1. tetragonal SrCoSi3 (strontium cobalt silicide) (I4mm, #107), compare: mixture: LDA against the same mixture LDA decomposition energy (compound minus competing-phase mixture) 45 meV/atom
2. cubic Zr8P7 (zirconium phosphide) (Fm-3m, #225), compare: mixture: LDA against the same mixture LDA decomposition energy (compound minus competing-phase mixture) 98 meV/atom
3. tetragonal Ni3CdZn2 intermetallic (P4/mmm, #123), compare: mixture: LDA against the same mixture LDA decomposition energy (compound minus competing-phase mixture) 18 meV/atom
4. orthorhombic Li2ZnGe3 (lithium zinc germanide) (Pna21, #33), compare: mixture: LDA against the same mixture LDA decomposition energy (compound minus competing-phase mixture) 11 meV/atom
5. hexagonal Ti2AlB2 (titanium aluminum boride) (P-6m2, #187), compare: mixture: LDA against the same mixture LDA decomposition energy (compound minus competing-phase mixture) 22 meV/atom
6. tetragonal potassium tetraperoxotantalate(V) (I-42m, #121), compare: mixture: LDA against the same mixture LDA decomposition energy (compound minus competing-phase mixture) 120 meV/atom
7. hexagonal ZrBe2 intermetallic (P6/mmm, #191), compare: mixture: LDA against the same mixture LDA decomposition energy (compound minus competing-phase mixture) 57 meV/atom
8. hexagonal BaGe3 (barium germanide) (P63/mmc, #194), compare: mixture: LDA against the same mixture LDA decomposition energy (compound minus competing-phase mixture) -8 meV/atom
9. NaCo(CO3)2 (R-3), compare: mixture: LDA against the same mixture LDA decomposition energy (compound minus competing-phase mixture) -57 meV/atom
10. tetragonal SrIn3Ge (strontium indium germanide) (I4mm, #107), compare: mixture: LDA against the same mixture LDA decomposition energy (compound minus competing-phase mixture) 54 meV/atom
11. Li3(N3)Br2 (C2/m), compare: mixture: LDA against the same mixture LDA decomposition energy (compound minus competing-phase mixture) -5 meV/atom
12. kotulskite (palladium monotelluride) (P63/mmc, #194), compare: mixture: LDA against the same mixture LDA decomposition energy (compound minus competing-phase mixture) 4 meV/atom
13. orthorhombic LaNiAl4 intermetallic (Cmcm, #63), compare: mixture: LDA against the same mixture LDA decomposition energy (compound minus competing-phase mixture) 6 meV/atom
14. Th3C2As (P-3m1), compare: mixture: LDA against the same mixture LDA decomposition energy (compound minus competing-phase mixture) 11 meV/atom
15. orthorhombic lithium dihydrogen arsenate (Fdd2, #43), compare: mixture: LDA against the same mixture LDA decomposition energy (compound minus competing-phase mixture) 55 meV/atom
16. NaPd3H (Pm-3m), compare: mixture: LDA against the same mixture LDA decomposition energy (compound minus competing-phase mixture) 38 meV/atom
17. TiNiB (Cmcm), compare: mixture: LDA against the same mixture LDA decomposition energy (compound minus competing-phase mixture) 79 meV/atom
18. tetragonal TaVH3 (tantalum vanadium hydride) (P4/nmm, #129), compare: mixture: LDA against the same mixture LDA decomposition energy (compound minus competing-phase mixture) 17 meV/atom
19. half-Heusler YNiBi (F-43m, #216), compare: mixture: LDA against the same mixture LDA decomposition energy (compound minus competing-phase mixture) -103 meV/atom
20. Ni3In2Se2 (R-3m), compare: mixture: LDA against the same mixture LDA decomposition energy (compound minus competing-phase mixture) -94 meV/atom
21. hexagonal BaCu intermetallic (P63/mmc, #194), compare: mixture: LDA against the same mixture LDA decomposition energy (compound minus competing-phase mixture) -29 meV/atom